Q: What does PBEsol ΔSCF on r2SCAN geometries give for a Ti atom (bonded to 1 O at 2.00 Å and 5 N at 2.08 to 2.28 Å; in the electrode's outer plane) in a stack of amorphous SiO2 layer between (001)-oriented TiN electrodes with an additional 1.7 oxygen atoms per square nanometre (remark: atoms' shifts narrowly missed their lab check; one small model of the interface)?
A: The Fermi-level-referenced Ti 2p3/2 binding energy (calibrated with one measured line) is 456.21 eV, the Ti 2p BE shift vs. the electrode-interior average is 0.67 eV, the Ti 2p XPS shift (initial-state part, referenced to the average peak position inside the electrode) is 0.77 eV and the final-state term of ΔEB(Ti 2p) relative to the mean EB in the electrode interior is -0.10 eV.

Q: What does ωB97M-V//ωB97X-D3(BJ) give for gaseous ZnS (name: zinc monosulfide)?
A: The E(cation//cation) − E(cation//neutral) is -0.05 eV and the energy of the relaxed anion relative to the anion at the neutral geometry is -0.04 eV.

Task: estimate the optB88-vdW//rev-vdW-DF2 result for the reaction RuCl2* + H* → RuCl* + HCl* on Al-terminated RuAl(100) (remark: this method puts whole depositions too far uphill).
Answer: reaction energy relative to isolated adsorbed species, without coadsorbate interactions 1.37 eV

Q: What does r2SCAN ΔSCF on r2SCAN+rVV10 geometries give for a C atom (bonded to 3 H and O; one of 4 alike) of intact adsorbed Ti(OMe)4 on Al2O3 (amorphous, 7.2 surface OH per nm²) (adsorbed at a surface density of 0.90 × 10¹⁴ per cm²) (remark: its lab check passed, but had no case like this; one small patch, and a learned potential made the glass; the surface is metastable, as it has a lower form)?
A: The C 1s core-level binding energy (CLBE, from the surface's pre-adsorption vacuum level, aligned to one measured peak) is 291.87 eV.

Task: estimate the LDA result for wurtzite BeO with Mg on 41.7% of the cation sites (stress-free, one quasi-random Be28Mg20O48 cell) (remark: not checked against measurements).
Answer: kt² 19.1 %

Q: What does harmonic transition-state theory on r2SCAN+rVV10//rev-vdW-DF2 give for SiCl3I* dissociation to SiCl3* + I* over the hexagonal MoSi2(10-11) surface with Si termination (remark: the same calculation in rev-vdW-DF2 missed its lab check on barriers; the surface itself rearranges)?
A: The log10 of the site-normalized backward rate constant in s⁻¹ at unit coverages, 300 °C is -0.9.

Task: estimate the r2SCAN+rVV10 result for wurtzite Al0.67Sc0.33N with Zn on 8.33% of the cation sites and Ti on 8.33% of the cation sites (stress-free, one quasi-random Al24Sc16Ti4Zn4N48 cell, single domain).
Answer: C33 (clamped-ion) 343 GPa

Q: What does HSE06 give for V_As in zinc-blende gallium arsenide (most stable configuration of each charge state)?
A: The relaxation volume (charge state -1, electron reservoir at the VBM) is -25.7 Å3, the relaxation volume for q = -1, EF at the CBM is -44.5 Å3, the min. slope of formation energy vs. (001) biaxial tensile strain across orientational variants of the defect, q = -1, EF = VBM is 44 meV/%, the max. slope of formation energy vs. (001) biaxial tensile strain across orientational variants of the defect, q = -1, EF = VBM is 311 meV/%, the strain derivative of the defect formation energy for uniaxial stress along [110] (tensile strain positive), charge state -1, EF at the VBM, minimum over defect orientations is 22 meV/% and the maximum strain derivative of the defect formation energy over orientations, uniaxial tension along [110], charge state -1, Fermi level at the VBM is 152 meV/%.

Q: What does PBEsol + Boltzmann transport with a constant mean free path give for YMgPd (P-62m) (crystal structure from r2SCAN) (remark: not checked against measurements)?
A: The [ρ(B) − ρ(0)]/ρ(0) (orbital, B ⊥ J, mean of three axes, Bλ = 100 T nm) is 3.7 %, the [ρ(B) − ρ(0)]/ρ(0) (orbital, B ⊥ J, mean of three axes, Bλ = 1000 T nm) is 69 %, the orbital Δρ/ρ (B ∥ I, three-axis average, Bℓ = 100 T nm) is 2.2 % and the orbital Δρ/ρ (B ∥ I, three-axis average, Bℓ = 1000 T nm) is 31 %.

Q: What does harmonic transition-state theory on rev-vdW-DF2 give for SiClF2* -> SiF2* + Cl* on RhSi(011) with the MnP structure, Si-terminated, in the b < a < c setting (remark: this method missed its lab check on barriers; no saddle was found on the path)?
A: The log10(kf/s⁻¹) at 200 °C is 12.9, the log10(kf/s⁻¹) at 300 °C is 13.0, the log10(kf/s⁻¹) at 400 °C is 13.1 and the log10 of the site-normalized backward rate constant in s⁻¹ at unit coverages, 300 °C is 8.9.

Task: estimate the r2SCAN+rVV10 result for the band of the twist of CH2 bonded to C and Si (mixed with the rock of CH3 bonded to C; the lower in wavenumber of 2 such; one mode per cell) at the reacting site after the step N-H* + Si(nPr)Cl3 → N-Si(nPr)Cl2* + HCl on β-Si3N4(0001) with 6.0 NH2/nm² and 6.0 NH/nm² (1.5 nm² supercell) (remark: such values missed their lab check in r2SCAN+rVV10; the product may have lower forms).
Answer: ν̃_harm 1003 cm^-1

Q: What does r2SCAN+rVV10//rev-vdW-DF2 give for the reaction NH* → H* + N* on Mo(110) precovered with 7.1 NH per nm² (1.12 nm² cell) (remark: the same calculation in rev-vdW-DF2 missed its lab check on clean surfaces' barriers; the layer rearranges into a higher form than its reference, and a lower one may exist; the layer has a lower arrangement that the search missed; the search may have missed a lower arrangement of the layer)?
A: The intrinsic activation energy of the surface step, from the adsorbed reactant is 1.20 eV.

Q: What does r2SCAN give for an O atom (bonded to 1 In, 1 Ga and 2 Zn; 3.01 Å from the defect) at an O vacancy holding one H (charge -1; as H on metal; the missing O was bonded to 1 In, 1 Ga and 1 Zn; nearest metals Ga at 1.8 Å, Zn at 2.1 Å, In at 2.6 Å, Zn at 2.7 Å and Zn at 3.3 Å) in amorphous InGaZnO4 (remark: not checked against measurements; a learned potential made the glass; it may ionize in a larger cell; metals trap two of the electrons, and in HSE06 such forms are almost never as stable as charge +1; includes a lasting rearrangement of the glass; without the cell's charged background, about 0.2 eV higher per unit of positive charge; with the core hole its sign may differ)?
A: The initial-state O 1s core-level binding energy shift relative to the O average in the defect-free film is -0.08 eV and the O 1s binding energy shift without final-state effects, relative to the same atom in the absence of the defect is -0.65 eV.

Task: estimate the r2SCAN+rVV10 result for Pca2₁ ZrO2 with 12.5% V on cation sites and 6.25% N on anion sites (0 GPa, Zr28V4O60N4 quasirandom supercell, single configuration) (remark: the polar phase is strongly distorted; a more distorted form of the stress-free polar phase is lower).
Answer: effective coordination of N atoms 1.0 and mean bond distance of N to its bonded neighbours 1.658 Å

Task: estimate the optB88-vdW//rev-vdW-DF2 result for CHCCHCHC adsorbed on Al-terminated γ-TiAl(110) (remark: the same calculation in rev-vdW-DF2 missed its lab check).
Answer: formation energy (reference species: CH4(g), H2(g)) 5.10 eV

Q: What does optB86b-vdW give for a bilayer of α-In2Se3-type In2S3 (fourfold side down) sliding from AbBcA BcCaB to AbBcA CaAbC stacking (anion positions in capital letters, lowest atomic plane first) (remark: not checked against measurements; rough, as the gap is nearly or fully closed; a layer's own planes slip at some shifts, so it may keep its form only by symmetry)?
A: The change in the electrostatic potential jump, upper minus lower vacuum is 5.5 mV and the 2D switchable OOP polarization (half the absolute change in dipole moment per area) is 0.024 pC/m.